Calculated properties

formula; symmetry; system; theory; remark; result; lab value
Ag2Cu3Se4; P-43m; +0.8% biaxial strain in the (001) plane; SevenNet-l3i5 (machine-learned potential); -; "elastic strain energy 0.183 meV atom⁻¹; ⟨σ∥⟩ (tension positive) 0.169 GPa"; -
CoFe7; No. 229; +2% biaxial strain in the (001) plane; EAM (force field); -; cell volume per atom 11.8 Å³/atom; -
MnNa5SbO6; No. 163; -; PBE+U; -; maximum local spin moment 4.620 μ_B; -
MgCd2ZnTe4; Cm; -; GLLB-SC; -; effective mass of electrons 0.12 m_0; -
ZnCd2S2Se; No. 119; +1% biaxial strain in the (001) plane; PET-OMat-S (machine-learned potential); -; "elastic strain energy 0.877 meV atom⁻¹; ⟨σ∥⟩ (tension positive) 0.552 GPa"; -
W4CS; No. 119; -; PET-MAD-S 1.6 (machine-learned potential); without LO-TO splitting; highest optical phonon frequency at Γ 609 cm^-1; -
B20 RuSi; -; -; PET-OMat-S (machine-learned potential); -; lowest optical phonon frequency at Γ (imaginary shown as negative) 132.2 cm^-1; -
Be4CdSSe4; No. 44; -; DFT (PBEsol); -; "Hill shear modulus 41.52 GPa; modulus of elasticity (Hill average) 105.3 GPa; Poisson's ratio (Voigt–Reuss–Hill average) 0.268; longitudinal sound velocity vl (polycrystalline) 5.377 km/s; transverse sound velocity vt of the polycrystalline aggregate 3.029 km/s"; -
B2 PdMn; No. 221; +1% biaxial strain in the (001) plane; DFT (PBEsol); -; "N(E) within ~0.4 eV of EF 0.601 states/eV per atom; elastic strain energy -4.099 meV atom⁻¹; ⟨σ∥⟩ (tension positive) -2.425 GPa"; -
SiGe; No. 6; -; r2SCAN meta-GGA; doubtful: it includes the strain energy of another functional's geometry; ΔEf 0.02 eV per atom; -
TiPTe3; No. 148; -; PBE+D3(BJ); -; cell volume per atom 26.0 Å³/atom; -
ZnMgSSe; No. 156; -; DFT (PBE); without LO-TO splitting; highest optical phonon frequency at Γ 333 cm^-1; -
CuAgSc2Cl8; No. 81; +3% biaxial strain in the (110) plane; DFT (PBEsol); -; effective mass of electrons 0.94 m_0; -
MnThSe3; No. 63; -; r2SCAN meta-GGA; not the ground state; theoretical bandgap 0.00 eV; -
GaSc4N5; No. 166; -; DFT (PBEsol); -; theoretical minimum vertical band gap 1.294 eV; -
CuPdCoFe; No. 47; -3% biaxial strain in the (001) plane; DFT (PBE); -; "N(E) within ~0.2 eV of EF 0.776 states/eV per atom; average band velocity magnitude at EF 2.890 10⁵ m/s; electron spin polarization in an energy window around EF -58.30 %; maximum local spin moment 2.894 μ_B"; -
Ag3Ni; No. 25; -; EAM (force field); -; lowest optical phonon frequency at Γ (imaginary shown as negative) 76.59 cm^-1; -
V2WTa; Fm-3m; -; r2SCAN meta-GGA; -; theoretical bandgap 0.00 eV; -
CuPt-ordered GaInSb2; -; +2.4% biaxial strain in the (0001) plane; PET-OMat-S (machine-learned potential); -; "elastic strain energy 9.605 meV atom⁻¹; ⟨σ∥⟩ (tension positive) 1.851 GPa"; -
fcc Nb; -; -; TPSS; -; average band velocity magnitude at EF 4.936 10⁵ m/s; -
Fe2BiRuO6; No. 146; -; PW91; doubtful; "N(E) within ~0.2 eV of EF 0.521 states/eV per atom; electron spin polarization in an energy window around EF -86.73 %; maximum local spin moment 3.507 μ_B"; -
NbTaSi; No. 156; -; DFT (PBE); -; ΔEf -0.04 eV per atom; -
beta-MnO2; No. 136; -; DFT (PBEsol); not the ground state; "mass per unit volume 5.259 g/cm³; mean distance to the closest neighbouring atom 1.869 Å; lattice parameter a 4.396 Å; unit-cell parameter c 2.842 Å; average distance from the Mn site to its 6 nearest neighbors 1.877 Å"; density = 4.9 g/cm³ (polianite), a = 4.395, c = 2.86 Å (β, rutile type)
Co6HfGe3Si3; No. 187; -; r2SCAN meta-GGA; -; theoretical bandgap 0.00 eV; -